compound & system & method & remark & result \\
\hline
baddeleyite-type HfO$_{2}$ & La$_{Hf}$, charge -1, atom: Hf with 7 O at 2.04 to 2.26 Å, 3.4 Å from the defect & r2SCAN ΔSCF & such values missed their lab check, which had only other elements; the frozen core may make Hf's shifts 10 to 20% too large & core-level Hf 4f binding-energy shift (relative to the perfect crystal) -0.35 eV; initial-state part of the Hf 4f shift (relative to the perfect crystal) -0.32 eV; final-state (screening) part of the Hf 4f shift (relative to the perfect crystal) -0.03 eV \\
m-phase HfO$_{2}$(001) on an amorphous SiO$_{2}$ layer & Hf atom (bonded to 7 O at 1.92 to 2.77 Å; 3.2 Å from the defect's centre; 0.6 Å into the monoclinic HfO2 from the interface) at interstitial H (charge -1; 1.2 Å into the monoclinic HfO2 from the interface) in a stack & PBEsol ΔSCF on HSE06 geometries & atoms' shifts narrowly missed their lab check; one small model of the interface; the frozen core made Hf's shifts 21% too large in test molecules & core-level Hf 4f binding-energy shift (relative to the same atom without the defect) -0.30 eV; initial-state part of the Hf 4f shift (relative to the same atom without the defect) -0.30 eV; final-state (screening) part of the Hf 4f shift (relative to the same atom without the defect) 0.00 eV \\